First-principles data

Zr₃TiSe₂Te₆ (P2/m, No. 10), +1% biaxial strain in the (001) plane by r2SCAN+D3(BJ) -> DOS near E_F (about ±0.4 eV) 0.298 states/eV per atom, ΔE vs. the undeformed cell 1.183 meV per atom, average in-plane stress (σ_xx + σ_yy)/2 (tensile > 0) 0.672 GPa